HfZr2TaO8 (space group P-4m2) | DFT (PBE) (remark: doubtful) | N(E) within ~0.4 eV of EF: 0.306 states/eV per atom
Co6Ge6Ti (space group P6/mmm), (11-20) biaxial strain, ε = +2% | TPSS | N(E) within ~0.4 eV of EF: 0.790 states/eV per atom
WMoB4 (space group P63mc) | SCAN | N(E) within ~0.4 eV of EF: 0.269 states/eV per atom
Ba2O6SbV (space group P4/mmm), alternating spin-up and spin-down (001) planes | DFT (PBE) (remark: doubtful: the average over energy may be far from the value at the Fermi level itself, and can even change the other way) | N(E) within ~0.4 eV of EF: 0.291 states/eV per atom
Hf5N6Nb (space group P-3m1), (0001) biaxial strain, ε = -1% | WC | N(E) within ~0.4 eV of EF: 0.313 states/eV per atom
NbO8Ta2V (space group Cmmm) | revPBE | N(E) within ~0.4 eV of EF: 0.457 states/eV per atom | DOS spin polarization near EF: 30.28 % | maximum local spin moment: 1.708 μB
NiSb (space group Cmcm) | LAK | N(E) within ~0.4 eV of EF: 0.442 states/eV per atom
CrGe2MoS2 (space group P2/m), (001) biaxial strain, ε = -3% | DFT (PBEsol) | N(E) within ~0.4 eV of EF: 0.603 states/eV per atom | maximum local spin moment: 1.288 μB | E_strain: 12.80 meV atom⁻¹ | average of the two in-plane principal stresses (tension taken as positive): -4.096 GPa
CN2NbW2 (space group P3m1), at p = 4 GPa | BLYP | N(E) within ~0.4 eV of EF: 0.514 states/eV per atom
NbO8SnZr2 (space group P-4m2) | DFT (PBEsol) (remark: doubtful) | N(E) within ~0.4 eV of EF: 0.244 states/eV per atom
AuInSn (space group Amm2), uniaxial ε_[001] = +2%, ε⊥ = 0 | r2SCAN meta-GGA | N(E) within ~0.4 eV of EF: 0.365 states/eV per atom | E_strain: 2.722 meV atom⁻¹ | σ (uniaxial, tension positive): 1.871 GPa
YMn3Ta3Ge6 (space group P6mm) | AM05 | N(E) within ~0.4 eV of EF: 0.487 states/eV per atom | DOS spin polarization near EF: 9.67 % | maximum local spin moment: 2.117 μB
Hf5N5O2 (space group C2/m), uniaxial ε_[010] = -1.5%, ε⊥ = 0 | DFT-LDA | N(E) within ~0.4 eV of EF: 0.117 states/eV per atom
WPt2Si3 (space group Pmc21) | DFT (PBEsol) | N(E) within ~0.4 eV of EF: 0.201 states/eV per atom
NbPt3Se8 (space group P2/m) | PBE+D3(BJ) | N(E) within ~0.4 eV of EF: 0.400 states/eV per atom
C7GeSi7Sn (space group P3m1) | r2SCAN meta-GGA | N(E) within ~0.4 eV of EF: 0.125 states/eV per atom
Mo3Te8W (space group Pm), (001) biaxial strain, ε = +2% | PBE+rVV10L | N(E) within ~0.4 eV of EF: 0.372 states/eV per atom | E_strain: 6.959 meV atom⁻¹ | average of the two in-plane principal stresses (tension taken as positive): 2.389 GPa
Al3As8B5 (space group Pm) | PBE+D3(BJ) | N(E) within ~0.4 eV of EF: 0.239 states/eV per atom
C2SiTa3 (space group P63/mmc) | DFT (PBE) | N(E) within ~0.4 eV of EF: 0.452 states/eV per atom
Fe3Li3NiO8 (space group R-3m) | DFT (PBEsol) | N(E) within ~0.4 eV of EF: 0.516 states/eV per atom | DOS spin polarization near EF: -90.08 % | maximum local spin moment: 1.042 μB
Fe2S5Se5Ta4 (space group Cm), ferromagnetic configuration | DFT (PBE) | N(E) within ~0.4 eV of EF: 0.379 states/eV per atom | DOS spin polarization near EF: -3.39 % | maximum local spin moment: 0.978 μB
C6Mo5W (space group Amm2), uniaxial ε_[001] = -1.5%, ε⊥ = 0 | TPSS | N(E) within ~0.4 eV of EF: 0.207 states/eV per atom | E_strain: 4.902 meV atom⁻¹ | σ (uniaxial, tension positive): -10.05 GPa
CoFe2O4 (space group Fd-3m), (001) biaxial strain, ε = +1.5% | DFT (PBEsol) | N(E) within ~0.4 eV of EF: 0.815 states/eV per atom | DOS spin polarization near EF: -91.40 % | maximum local spin moment: 2.207 μB | E_strain: 2.346 meV atom⁻¹ | average of the two in-plane principal stresses (tension taken as positive): 2.883 GPa
Ir3Ru4 (space group P3m1), at p = 3 GPa | WC | N(E) within ~0.4 eV of EF: 0.863 states/eV per atom